Computed values

La4N2Te3 (C2/c); PBEsol (remark: doubtful); mean high-frequency relative permittivity 9.108; n_avg (long-wavelength limit, mean over directions) 3.018
Cd4MgSe4S (P1); PBEsol (remark: doubtful); mean high-frequency relative permittivity 6.749; n_avg (long-wavelength limit, mean over directions) 2.598
Ga3GeCN3 (Pm); LDA; mean high-frequency relative permittivity 6.266; n_avg (long-wavelength limit, mean over directions) 2.503
AuAgCs3Cl2Br3 (I4mm); r2SCAN+D4; mean high-frequency relative permittivity 3.100; n_avg (long-wavelength limit, mean over directions) 1.761